formula, space group, functional, remark, result
MgIrRuNiC, Pmmm, MACE-MPA-0 (machine-learned potential), -, ΔEf -0.09 eV atom⁻¹
Ge2 Hf1 O8 Si1, "Pmmm, No. 47", MACE-MPA-0+D3(BJ) (machine-learned potential), -, frequency of the lowest Γ-point optical mode (negative values denote imaginary frequencies) 91.31 cm-1
Co5 Sb2 Y2, "P4/mmm, No. 123", r2SCAN, doubtful, frequency of the lowest Γ-point optical mode (negative values denote imaginary frequencies) 24.55 cm-1
Na2 Sb2 Th1, "P-3m1, No. 164", HSE06, doubtful, harmonic mean of the directional hole effective masses 0.324 m_e